Formula & System & Functional & Remark & Result \\
\hline
elementary step HCOOH* + Cl* ⟶ HCOO* + HCl* on Cl-precovered Mo(110) at 5.3 Cl per nm² & 1.12 nm² cell & harmonic transition-state theory on RPBE//rev-vdW-DF2 & the layer rearranges into a higher form than its reference, and a lower one may exist; only an estimate, as no saddle converged & log10 of the forward rate constant in s⁻¹ (200 °C, per site at unit coverages) 4.1; log10 of the forward rate constant in s⁻¹ (300 °C, per site at unit coverages) 5.7; log10 of the forward rate constant in s⁻¹ (400 °C, per site at unit coverages) 6.8 \\
CCHCHCHC(a) → CHCHCHC(a) + C(a) on the ruthenium (0001) surface & - & harmonic transition-state theory on rev-vdW-DF2 & this method missed its lab check on barriers & log10 of the forward rate constant in s⁻¹ (200 °C) -4.2; log10 of the forward rate constant in s⁻¹ (300 °C) -1.2; log10 of the forward rate constant in s⁻¹ (400 °C) 0.9; log10 of the backward rate constant in s⁻¹ (300 °C, per site at unit coverages) 0.7 \\